With BEEF-vdW, we obtain for Sn2S3Te in P-3m1 a calculated band gap of 0.55 eV.